Simulation summary

We ran r2SCAN with a full core hole on an O atom (neighbours Ga at 1.79 Å (which has 4 O), Ga at 1.93 Å (5 O), Zn at 2.00 Å (4 O)) in amorphous Ga-Zn oxide (Ga:Zn = 5:1) (defect-free, quenched sample 8, 1 eV broadening, energy scale calibrated to ZnO's measured peak) (remark: not checked against measurements; a learned potential made the glass) and found that its peak cross-section of the O K-edge absorption (1st of 4 peaks) is 1.20 Mb, its peak cross-section of the O K-edge absorption (2nd of 4 peaks) is 0.96 Mb, its peak cross-section of the O K-edge absorption (3rd of 4 peaks) is 0.54 Mb and its peak cross-section of the O K-edge absorption (4th of 4 peaks) is 0.51 Mb.
We ran LAK with a full core hole on r2SCAN geometries on an O atom (neighbours Ga at 1.87 Å (which has 4 O), Zn at 2.00 Å (4 O), Zn at 2.05 Å (4 O), Zn at 2.13 Å (4 O)) in amorphous GaZnO_x (Ga/Zn = 1/2) (non-defective cell, melt-quench realization 7, spectrum broadened by 1 eV, photon energies calibrated using the experimental ZnO peak) (remark: not checked against measurements; a learned potential made the glass) and found that its peak cross-section of the O K-edge absorption (1st of 3 peaks) is 1.13 Mb, its peak cross-section of the O K-edge absorption (2nd of 3 peaks) is 0.82 Mb and its peak cross-section of the O K-edge absorption (3rd of 3 peaks) is 0.46 Mb.
When an O atom (neighbours Ga at 1.82 Å (which has 4 O), Ga at 1.84 Å (4 O), In at 2.25 Å (6 O)) in amorphous In-Ga-Zn-O (In:Ga:Zn = 2:3:1) (non-defective cell, melt-quench realization 3, spectrum broadened by 1 eV, photon energies calibrated using the experimental ZnO peak) is calculated with r2SCAN with a full core hole (remark: not checked against measurements; a learned potential made the glass), the peak cross-section of the O K-edge absorption (1st of 2 peaks) is 1.07 Mb and the peak cross-section of the O K-edge absorption (2nd of 2 peaks) is 0.88 Mb.
When an O atom (neighbours Ga at 1.86 Å (which has 4 O), In at 2.16 Å (6 O), In at 2.16 Å (6 O)) in amorphous InGaO_x (In/Ga = 2/1) (defect-free melt-quenched model 1, after rearrangement to a lower-energy configuration, 1 eV broadening, energies calibrated against the measured peak of ZnO) is calculated with LAK with a full core hole on r2SCAN geometries (remark: not checked against measurements; a learned potential made the glass), the peak cross-section of the O K-edge absorption (1st of 5 peaks) is 1.04 Mb, the peak cross-section of the O K-edge absorption (2nd of 5 peaks) is 0.78 Mb, the peak cross-section of the O K-edge absorption (3rd of 5 peaks) is 0.48 Mb, the peak cross-section of the O K-edge absorption (4th of 5 peaks) is 0.52 Mb and the peak cross-section of the O K-edge absorption (5th of 5 peaks) is 0.50 Mb.
We ran r2SCAN with half a core hole on an O atom (neighbours Ga at 1.86 Å (which has 4 O), Ga at 1.88 Å (5 O), In at 2.22 Å (6 O)) in melt-quenched amorphous InGaZnO4 (quench rate 270 K/ps) (non-defective cell, melt-quench realization 7, spectrum broadened by 1 eV, photon energies calibrated using the experimental ZnO peak) (remark: not checked against measurements; a learned potential made the glass) and found that its peak cross-section of the O K-edge absorption (1st of 3 peaks) is 1.42 Mb, its peak cross-section of the O K-edge absorption (2nd of 3 peaks) is 0.79 Mb and its peak cross-section of the O K-edge absorption (3rd of 3 peaks) is 0.50 Mb.
We ran r2SCAN with a full core hole on an O atom (neighbours Ga at 1.93 Å (which has 4 O), In at 2.13 Å (5 O), In at 2.27 Å (6 O), In at 2.29 Å (6 O)) in amorphous InGaO_x (In/Ga = 3/1) (non-defective cell, melt-quench realization 5, spectrum broadened by 1 eV, photon energies calibrated using the experimental ZnO peak) (remark: not checked against measurements; a learned potential made the glass) and found that its peak cross-section of the O K-edge absorption (1st of 2 peaks) is 1.13 Mb and its peak cross-section of the O K-edge absorption (2nd of 2 peaks) is 0.97 Mb.
When an O atom (neighbours Zn at 1.83 Å (which has 4 O), Zn at 1.90 Å (4 O), In at 2.04 Å (5 O)) in amorphous In-Ga-Zn-O (In:Ga:Zn = 1:1:2) (non-defective cell, melt-quench realization 6, spectrum broadened by 1 eV, photon energies calibrated using the experimental ZnO peak) is calculated with LAK with a full core hole on r2SCAN geometries (remark: not checked against measurements; a learned potential made the glass), the peak cross-section of the O K-edge absorption (1st of 2 peaks) is 1.13 Mb and the peak cross-section of the O K-edge absorption (2nd of 2 peaks) is 0.38 Mb.